Task: estimate the r2SCAN+rVV10//rev-vdW-DF2 result for the reaction HfCp2Cl2* + SiI3* → HfCp2Cl* + SiClI3* on Si-terminated HfSi(210) (axes b < c < a) (remark: the same calculation in rev-vdW-DF2 missed its lab check; an adsorbate has partly split; only an estimate, as no saddle converged).
Answer: activation barrier from the separately adsorbed reactants 1.73 eV

Q: What does PBEsol on HSE06 geometries give for interstitial Co in α-Al2O3 (R-3c) (charge 0, spin 1/2, about C1 symmetry, nucleus: O with 4 Al at 1.89 to 2.00 Å and 1 Co at 2.24 Å, 2.24 Å from the atom with the most spin) (remark: this charge is never the stable one)?
A: The isotropic ¹⁷O hyperfine coupling a is -35.8 MHz, the axial ¹⁷O hyperfine coupling b (A∥ = a + 2b) is -5.16 MHz, the quadrupole coupling eQVzz/h of ¹⁷O is 1.94 MHz and the net spin on the atom (in its Voronoi cell) is 0.030 electrons.